monoclinic Ga5CsS8 (C2/m) by DFT-HSE06 (remark: doubtful: it includes the strain energy of another functional's geometry) -> formation energy -0.80 eV per atom
orthorhombic Ga4Al3N4P3 (Imm2) by DFT-r2SCAN -> lattice constant a 3.481 Å, lattice constant b 3.483 Å, lattice constant c 33.76 Å, density 4.128 g/cm³, mean distance to the nearest neighbour 2.084 Å